Calculated properties

manganese phosphorus triselenide [C2/m] | SevenNet-0 (machine-learned potential) (remark: doubtful: it includes the strain energy of another functional's geometry) | ΔHf -0.3 eV atom⁻¹
tantalum monoboride, (001) slab, about 8 Å thick | PBEsol | density of electronic states g(E) within roughly 0.2 eV on either side of the Fermi level 0.254 states/eV per atom
Mg2Zn(10-10) slab [P-62m], 4.6 Å film | PBE | density of electronic states g(E) within roughly 0.2 eV on either side of the Fermi level 0.561 states/eV per atom
PbSnSSe [R3m] | PBE | Hill-averaged shear modulus GH 14.86 GPa | E_VRH 39.44 GPa | C11 76.31 GPa | C12 26.76 GPa | C13 25.41 GPa | C33 45.01 GPa
W2SSe3 [Pmn2_1], free-standing 2D crystal, 3 layers | PBE (remark: doubtful) | electron affinity χ 4.4 eV
hexagonal lanthanum chloride [P6_3/m] | WC (remark: doubtful: it includes the strain energy of another functional's geometry) | ΔHf -2.5 eV atom⁻¹ [observed: formation enthalpy -263.6 kcal/mol (298 K)]
Y2VPO8 [I-4m2] | HSE06 | calculated Eg 4.7 eV
NaAg2NbTe4 [Fmm2] | PBE0 | calculated Eg 1.3 eV
Pt2Si3(0001) slab [P6_3/mmc], 12.0 Å film | PW91 (remark: doubtful: it includes the strain energy of another functional's geometry) | surface formation energy 1.1 J m⁻²
YTiGe [P4/nmm], neutral Y antisite on the Ti site (Y_Ti), 24-atom cell, from the pure elements | PET-OMat-S (machine-learned potential) | E_f 0.8 eV
GaAlN2(11-20) slab [P3m1], 4.8 Å film | r²SCAN+rVV10 | electron affinity χ 3.8 eV
niobium disulfide [P6_3/mmc], neutral Nb vacancy (V_Nb), 24-atom cell | PBE+D3(BJ) | average outward displacement of the defect's nearest neighbors 0.010 Å | largest host-atom relaxation distance 0.063 Å
2H-lead iodide | LDA | me* 0.28 m₀
indium sulfide(0001) slab [R-3c], 11.7 Å film | SevenNet-l3i5 (machine-learned potential) | surface formation energy 0.0 J m⁻²
tantalum pentoxide(010) slab [Cmmm], 19.4 Å film | LDA | electron affinity χ 5.1 eV [observed: Ta2O5 (phase not stated): electron affinity 3.3 eV]
MnNiCl2I2 [Cm], free-standing 2D crystal, 1 layer | rev-vdW-DF2 (remark: doubtful) | workfunction 5.8 eV
CeRh2P2 [P4/nmm], (100) surface, 4.1 Å film | MACE-MPA-0 (machine-learned potential) | surface formation energy 1.1 J m⁻²
Sb2GaP2As [Cm], free-standing 2D crystal, 1 layer | PBE+D3(BJ) (remark: doubtful) | electron affinity χ 3.7 eV
titanium orthosilicate(100) slab [Cmmm], 12.6 Å film | PBE | average nearest-neighbor distance 1.786 Å | z_max − z_min of the slab's atomic positions 12.19 Å | smallest interatomic separation 1.682 Å
H16AsP3F4 [Cm] | r²SCAN+D3(BJ)-ATM (remark: doubtful: it includes the strain energy of another functional's geometry) | ΔH_mix relative to H4PF (P63mc) and H4AsF (P63mc) 0.190 meV per atom
TiMoAl6 [C2/m], neutral Mo antisite on the Al site (Mo_Al) (next to 8 Al, 2 Mo and 2 Ti), 24-atom cell | r²SCAN | density of electronic states g(E) within roughly 0.4 eV on either side of the Fermi level 0.382 states/eV per atom
HfTa2Nb2C5(010) slab [Cm], 4.5 Å film | PBEsol | density of electronic states g(E) within roughly 0.2 eV on either side of the Fermi level 0.334 states/eV per atom
In4GaAs2Sb3(11-20) slab [R3m], 8.9 Å film | PBEsol | surface formation energy 0.4 J m⁻²
HfZr2N3(010) slab [Pmmn], 4.6 Å film | MACE-MPA-0 (machine-learned potential) | surface formation energy 1.3 J m⁻²